DFT results

Task: estimate the hybrid DFT (HSE06) result for Cs3HSe (space group Pmmn).
Answer: calculated min. direct gap 3.40 eV and calculated SOC-corrected band gap 3.33 eV